Simulation summary

Q: What does transition-state theory on rev-vdW-DF2//r2SCAN+rVV10 give for the reaction [C4H12NSi]* + Ru(tmm)(CO)3 → [C4H12NSi]Ru(tmm)(CO)2* + CO (Ru(tmm)(CO)3 = tricarbonyl(trimethylenemethane)ruthenium) at a full inhibitor layer of bis(dimethylamino)dimethylsilane (bound by SiMe2(NMe2)2 + H* → SiC4H12N* + C2H7N; 1.8 per nm²) on amorphous Al2O3 film surface with an areal OH density of 7.2/nm² (1.11 nm² supercell, gas pressure 10 Pa) (remark: not checked against measurements; an unconfirmed saddle; one patch of a glass that a learned potential made; the slab has a lower form; with estimated vibrations)?
A: The log10 of the net rate per site in s⁻¹, ignoring competing reactions (150 °C) is -20.5, the log10 of the net rate per site in s⁻¹, ignoring competing reactions (250 °C) is -16.9 and the log10 of the net rate per site in s⁻¹, ignoring competing reactions (350 °C) is -14.4.

Q: What does harmonic transition-state theory on rev-vdW-DF2 give for BH2Cl* dissociation to BH2* + Cl* at the (321) surface of molybdenum (remark: this method missed its lab check on barriers)?
A: The log10 of the forward rate constant in s⁻¹ (200 °C) is 12.8, the log10 of the forward rate constant in s⁻¹ (300 °C) is 12.8, the log10 of the forward rate constant in s⁻¹ (400 °C) is 12.9, the log10 of the backward rate constant in s⁻¹ (300 °C, per site at unit coverages) is -1.4 and the log10 of the reaction probability per collision from the gas (300 °C) is 0.0.

Task: estimate the ωB97M-V//r2SCAN+rVV10 result for the reaction C3H9OSi* + H* → C3H10OSi at a full inhibitor layer of (diethylamino)trimethylsilane (bound by SiMe3(NEt2) + H* → SiC3H9* + C4H11N; 2.5 per nm²) on amorphous HfO2 film surface with an areal OH density of 6.7/nm² (A = 1.19 nm² per cell) (remark: r2SCAN+rVV10 missed its lab check on layers' densities and losses; one patch of a glass that a learned potential made).
Answer: activation barrier 1.29 eV, reaction energy (to the adsorbed products) 1.10 eV, reaction energy (to the separated products) 2.05 eV and desorption energy of the gaseous product 0.95 eV

Task: estimate the scalar-relativistic r2SCAN result for an isolated pair of neutral Ne and Fe atoms (lowest electronic state found, positive if the Fe end is positive).
Answer: dipole moment (0.15 Å apart) -0.12 D, dipole moment (0.2 Å apart) 0.38 D, dipole moment (0.25 Å apart) 0.58 D, dipole moment (0.3 Å apart) 3.34 D, dipole moment (0.35 Å apart) 1.27 D and dipole moment (0.4 Å apart) 1.15 D

Task: estimate the ωB97M-V//PBE0-D3(BJ) result for the gas-phase reaction Zr(NEtMe)(OMe)3 → Zr(NHMe)(OMe)3 + C2H4 (remark: not checked against measurements).
Answer: reaction enthalpy at 298 K 84.8 kJ/mol, Gibbs energy of reaction at 298 K and 1 bar 32 kJ/mol, Gibbs energy of reaction at 500 K and 1 bar -4 kJ/mol and Gibbs energy of reaction at 700 K and 1 bar -40 kJ/mol

Q: What does LAK + Boltzmann transport give for CsCl-type RuSi(110) with 8.3 O atoms/nm², randomly deposited and annealed (mean value from 2 model surfaces, 96 Å² per periodic surface cell) (remark: the same calculation in r2SCAN missed its lab check on pure metals; a wider cell would probably scatter more)?
A: The diffuseness 1 - p of electron scattering (share of drift momentum lost, 0 if specular) is 0.574, the added resistivity times thickness per surface of a thick film (averaged over current directions) is 18.54 μΩ cm nm, the added resistivity times thickness per surface of a thick film (current along [001]) is 15.37 μΩ cm nm and the added resistivity times thickness per surface of a thick film (current along [1-10]) is 21.78 μΩ cm nm.

Q: What does transition-state theory on ωB97M-V//PBE0-D3(BJ) give for the gas-phase reaction Ti(NEt2)4 + H2S → Ti(NEt2)3(SH) + HNEt2 (remark: not checked against measurements; the barrier from the reactants' complex may be much higher)?
A: The log10 of the rate per molecule in s⁻¹ under 100 Pa of the co-reactant (200 °C) is 0.4, the log10 of the rate per molecule in s⁻¹ under 100 Pa of the co-reactant (300 °C) is 0.7 and the log10 of the rate per molecule in s⁻¹ under 100 Pa of the co-reactant (400 °C) is 0.9.

Q: What does r2SCAN+rVV10 give for an N atom (bonded to 2 C and Si, and to Si of the surface) of intact adsorbed SiH2(NMe2)2 on bare NiSi(010), in the setting Pnma, whose b is the shortest axis (coverage 0.89 per nm²) (remark: the thin slab distorts; the surface is metastable, as it has a lower form)?
A: The bond length N-C is 1.48 Å, the bond length N-Si is 1.90 Å, the bond length N-Si (to the surface) is 1.94 Å and the height above the adsorbate-free surface's top heavy atom is 2.0 Å.